First-principles data

YScCu, (110)-oriented film, about 12 Å thick (on the ordered crystal's own axes), with Pd for the outermost Cu / r2SCAN / density of states N(E) averaged over approximately E_F ± 0.2 eV 0.897 states/eV per atom / spin polarization near the Fermi level 27.09 % / maximum site-projected spin moment 0.265 μ_B
monoclinic Co2Cu5 (100) surface (No. 12), 8.2 Å film / optPBE-vdW / density of states N(E) averaged over approximately E_F ± 0.2 eV 0.769 states/eV per atom / spin polarization near the Fermi level -56.81 % / maximum site-projected spin moment 1.590 μ_B
Ti3In, (001)-oriented film, about 10 Å thick ({10-10} on the underlying hexagonal axes), with Tl for the outermost In / r2SCAN / density of states N(E) averaged over approximately E_F ± 0.2 eV 0.978 states/eV per atom
tetragonal Zr5Ru4Ni (110) surface (No. 123), 4.5 Å film / r2SCAN (remark: doubtful) / density of states N(E) averaged over approximately E_F ± 0.2 eV 0.621 states/eV per atom